Compound  Symmetry  Functional  Surface energy [J/m²]
MgPdSn (211) surface  F-43m  DFT (r2SCAN)  1.08